DFT results

mBEEF run on RaMoF6 in R-3m, +2% biaxial strain in the (11-20) plane finished: net magnetic moment = 0.25 μB per atom
hybrid DFT (HSE06) run on In2AlP2As in P3m1, under biaxial strain of -0.8% in the (0001) plane finished: calculated smallest direct gap = 1.408 eV, hole mass (harmonic mean over directions) = 0.233 m_e, energy relative to the unstrained cell = 1.592 meV/atom, mean in-plane stress, positive in tension = -1.234 GPa
DFT (PBEsol) run on CaRuCuSi2 in I-4m2, -1.5% biaxial strain parallel to (001), zero out-of-plane strain (remark: doubtful) finished: energy relative to the unstrained cell = 5.722 meV/atom
DFT (PBEsol) run on trichromium silicide in Fm-3m finished: lowest optical phonon at the zone centre (negative if imaginary) = 186.8 cm⁻¹
hybrid DFT (HSE06) run on CuAg2N in C2/m finished: density of states within about 0.2 eV of the Fermi level = 0.111 states/eV per atom
DFT (r2SCAN) run on Pt4Ni3 in R3, AFM, alternating (0001) planes finished: calculated band gap = 0.00 eV
DFT (LDA) run on TiCr2Ag9 in P4/mmm (remark: doubtful: it includes the strain energy of another functional's geometry) finished: formation energy = 0.35 eV per atom
DFT (r2SCAN) run on AlB2-type zirconium diboride in P6/mmm, +1% axial strain in the [0001] direction finished: lattice constant a = 3.161 Å, lattice constant c = 3.588 Å, density = 6.035 g/cm³, mean distance to the nearest neighbour = 2.070 Å, shortest distance from Zr to its first shell of neighbours = 2.559 Å, longest distance from Zr to its first shell of neighbours = 2.559 Å [expt.: unstrained ZrB2 (P6/mmm): density = 6.1 g/cm³ (theoretical density); unstrained ZrB2 (hexagonal, P6/mmm): a = 3.156, c = 3.537 Å]